Computed values

When an isolated Rh adatom at an Zn-alloyed B-type step edge on Rh(111) (Zn in alternate edge sites) is calculated with transition-state theory on RPBE with PBEsol's prefactor (remark: the same calculation in r2SCAN+rVV10 missed its lab check on barriers; the adatom is metastable, as it's lower once it enters or rearranges the surface; the added element's arrangement is assumed), the terrace diffusion hop rate per path at 25 °C is 2.1e+09 s⁻¹, the terrace diffusion hop rate per path at 100 °C is 8.4e+09 s⁻¹, the terrace diffusion hop rate per path at 250 °C is 4.1e+10 s⁻¹ and the terrace diffusion hop rate per path at 400 °C is 1e+11 s⁻¹.
When Mn/Cu(111) (single adatom, B step, triangular microfacet) is calculated with transition-state theory on PBEsol with r²SCAN+rVV10's prefactor (remark: the same calculation in r2SCAN+rVV10 missed its lab check on barriers; only a scale, as the barrier is under 3 kT), the terrace diffusion hop rate per path at 25 °C is 4.9e+11 s⁻¹, the terrace diffusion hop rate per path at 100 °C is 6.2e+11 s⁻¹, the terrace diffusion hop rate per path at 250 °C is 8.1e+11 s⁻¹ and the terrace diffusion hop rate per path at 400 °C is 9.4e+11 s⁻¹.
When a single Ru adatom at an A step (with a square microfacet) of Pt(111) is calculated with transition-state theory on PBEsol (remark: the same calculation in r2SCAN+rVV10 missed its lab check on barriers; the adatom is metastable, as it's lower once it enters or rearranges the surface), the terrace diffusion hop rate per path at 25 °C is 1.6e+09 s⁻¹, the terrace diffusion hop rate per path at 100 °C is 7.2e+09 s⁻¹, the terrace diffusion hop rate per path at 250 °C is 4e+10 s⁻¹ and the terrace diffusion hop rate per path at 400 °C is 1e+11 s⁻¹.
When a stepped Mo(110) surface with a single Ir adatom at a close-packed step is calculated with transition-state theory on PBEsol with r²SCAN+rVV10's prefactor (remark: the same calculation in r2SCAN+rVV10 missed its lab check on barriers), the terrace diffusion hop rate per path at 25 °C is 0.0032 s⁻¹, the terrace diffusion hop rate per path at 100 °C is 2.7 s⁻¹, the terrace diffusion hop rate per path at 250 °C is 5900 s⁻¹ and the terrace diffusion hop rate per path at 400 °C is 420000 s⁻¹.
When a stepped W(110) surface with a single Mo adatom at a close-packed step is calculated with transition-state theory on PBEsol with r²SCAN+rVV10's prefactor (remark: the same calculation in r2SCAN+rVV10 missed its lab check on barriers), the terrace diffusion hop rate per path at 25 °C is 0.0053 s⁻¹, the terrace diffusion hop rate per path at 100 °C is 4.5 s⁻¹, the terrace diffusion hop rate per path at 250 °C is 9700 s⁻¹ and the terrace diffusion hop rate per path at 400 °C is 690000 s⁻¹.
When Mo/Ru(0001) (single adatom, B step, triangular microfacet) is calculated with transition-state theory on RPBE with PBEsol's prefactor (remark: the same calculation in r2SCAN+rVV10 missed its lab check on barriers), the terrace diffusion hop rate per path at 25 °C is 2200 s⁻¹, the terrace diffusion hop rate per path at 100 °C is 150000 s⁻¹, the terrace diffusion hop rate per path at 250 °C is 1.9e+07 s⁻¹ and the terrace diffusion hop rate per path at 400 °C is 2.8e+08 s⁻¹.
We ran transition-state theory on RPBE with PBEsol's prefactor on Ir/Ir(111), single adatom at an A-type step with alternating Ir and Ru edge atoms (remark: the same calculation in r2SCAN+rVV10 missed its lab check on barriers; the added element's arrangement is assumed) and found that its terrace diffusion hop rate per path at 25 °C is 13000 s⁻¹, its terrace diffusion hop rate per path at 100 °C is 630000 s⁻¹, its terrace diffusion hop rate per path at 250 °C is 5.2e+07 s⁻¹ and its terrace diffusion hop rate per path at 400 °C is 5.9e+08 s⁻¹.